Simulation summary

Calculations on Cs3Rb3TeSe5 [P31m] (2/2 superlattice) with GGA-PBEsol yield a median energy of optical transitions of 5.462 eV.
With MACE-MPA-0 (machine-learned potential), we obtain for Ta4AuGa [I422] a stiffness matrix element C44 of 61.16 GPa, a maximum zone-centre vibrational frequency of the computational cell of 224.2 1/cm, a polycrystalline Poisson's ratio ν (Hill average) of 0.399, a longitudinal wave speed cL in a polycrystal of 4.346 km/s, a transverse elastic wave velocity in the polycrystal of 1.781 km/s and a θD from elastic constants of 230.9 K.
When HgSe (F-43m) is measured, the band gap is 0.0 eV (zero-gap material). Calculations on zinc-blende HgSe [F-43m] with r2SCANh yield a calculated VBM–CBM gap of 0.0 eV.
With M08-HX, we obtain for K2InGaS4 [C2] (1/1 superlattice) a calculated VBM–CBM gap of 5.0 eV.
Calculations on Ta2MoFe [P4/mmm] with GGA-PBEsol yield a DOS near EF (about ±0.4 eV) of 0.722 states/eV per atom, a DOS spin polarization near EF of 14.19 %, a largest on-site spin moment of 0.793 Bohr magnetons, a uniaxial magnetocrystalline anisotropy constant Ku (positive for easy axis) of 1.364 MJ/m³, an atomic orbital magnetic moment (most magnetic element) of 0.041 Bohr magnetons and a VRH shear modulus G of 84.18 GPa.
With EAM (force field), we obtain for Ta2CoAgCu4 [Pmm2] (1/1 superlattice) (remark: doubtful: it relaxed to a cell whose proportions differ from the given one's by over 8%) a bulk modulus K of 142 GPa.
Calculations on LiTlBr2Cl2 [Cm] (1/1 superlattice) with HSE06+D3(BJ) yield a ΔEf of -1.2 eV/atom.
With DFT-LDA, we obtain for ZrPdPtSiGe [C222] (1 + 1 superlattice) a reflectance R at λ = 589 nm of 51.12 %, a n(589 nm) of 2.914, a k (589 nm) of 2.920, a n(193 nm) of 1.665 and a k (193 nm) of 2.060.
Calculations on LaAmI6 [P-3] (2/2 superlattice) with HSE yield a net magnetization of 0.8 μ_B/atom.
Calculations on YCu2Ni2In [P-4m2] (2/2 superlattice) with PET-OMat-S (machine-learned potential) yield a ΔEf of -0.3 eV/atom.
Calculations on Zr2Ti2IrCu [P4/mmm] (1/1 superlattice) with MACE-MPA-0 (machine-learned potential) yield a ΔEf of -0.4 eV/atom.
With r²SCAN, we obtain for TiPdAu [Cmmm] (1/1 superlattice) a ΔEf of -0.6 eV/atom.
With rMS-RPBEl, we obtain for theta-TaN [P-6m2] a DOS near EF (about ±0.4 eV) of 0.050 states/eV per atom.
With MACE-MPA-0 (machine-learned potential), we obtain for Lu2NiIrAl4 [Amm2] (1/1 superlattice) a bulk modulus K of 106 GPa.
With r²SCAN, we obtain for Ag2CuNiIn4 [P-6m2] (1 + 1 superlattice) a mean atomic volume of 19 Å³/atom.
Calculations on Mg3ZnSe2S2 [Cmm2] (1 + 1 superlattice) with GGA-PBEsol yield an absorption edge at α = 10 μm⁻¹ of 3.534 eV, a reflectance R at λ = 589 nm of 18.59 %, a n(589 nm) of 2.516, a k (589 nm) of 0.001, a n(193 nm) of 2.260 and a k (193 nm) of 1.663.